Simulation summary

## O vacancy with added 2 H near the interface of SiO2 on Si0.75Ge0.25(110) strained to Si, 0.3 Å into the amorphous SiO2 from interface 1
r²SCAN results
remark: one site in one model; a metastable level in HSE06; the passivant doesn't stay bonded at the defect; the same calculation in HSE06 missed its lab check
trap energy ET − EV for the +2/+1 transition, with respect to the Si0.75Ge0.25 valence band: 0.20 eV

## N on Si's site near the interface of pseudomorphic Si0.75Ge0.25 on Si(001), 7.2 Å into the Si from interface 1, at a site bonded to 4 Si
TASK results
remark: one site in one model; one charge is only metastable; the same calculation in HSE06 missed its lab check
trap energy ET − EV for the +1/0 transition, with respect to the Si0.75Ge0.25 valence band: -0.09 eV

## V_Si near the interface of HfO2-capped SiO2 on Si0.75Ge0.25(001) strained to Si, 3.1 Å into the Si0.75Ge0.25 from interface 4, the lower (001) face of Si0.75Ge0.25 against SiO2, at a site bonded to 2 Ge + 2 Si
r²SCAN results
remark: one site in one model; not converged with the cell's size; the same calculation in HSE06 missed its lab check
trap energy ET − EV for the -1/-2 transition, with respect to the Si0.75Ge0.25 valence band: 0.47 eV